Calculated properties

Within PET-MAD-S 1.6+D3(BJ) (machine-learned potential), In2Al2PAs3 (P-4m2) (+2% biaxial strain in the (110) plane) (remark: without LO-TO splitting) is found to have a highest optical phonon frequency at Γ of 380 cm⁻¹.

Within rev-vdW-DF2, RuLa (Pm-3m) is found to have a ΔH$_f$ of -0.1 eV per atom.

Within HSE, ordered Al$_{0.8}$Ga$_{0.2}$ (I4/m) (cell parameters taken from Al$_4$Si) is found to have a calculated energy gap of 0.0 eV.

Bi$_2$TmS$_4$Br (P4/mmm) was studied in GGA-PBEsol, where its ΔH$_f$ equals -0.8 eV per atom.

Within r²SCAN, ZnBe4SSe4 (I-4m2) is found to have a calculated E$_g$ (direct) of 2.975 eV.

Within SevenNet-0 (machine-learned potential), Hg2SnGeAs4 (I-4) is found to have a volume per atom of 28 Å^3/atom.

CV2 (P-3m1) (+2.4% uniaxial strain along [11-20], other dimensions held) was studied in HSE, where its DOS near E$_F$ (about ±0.2 eV) equals 0.296 states/eV per atom, its Fermi-surface average of v$_F$ equals 2.809 10⁵ m/s, its elastic strain energy equals 8.333 meV per atom and its uniaxial stress (+ tensile, − compressive) equals 10.56 GPa.

Al$_2$GaZr (I4/mmm) (pressure: 10 GPa) was studied in HSE, where its DOS near E$_F$ (about ±0.2 eV) equals 0.246 states/eV per atom and its Fermi-surface average of v$_F$ equals 8.159 10⁵ m/s.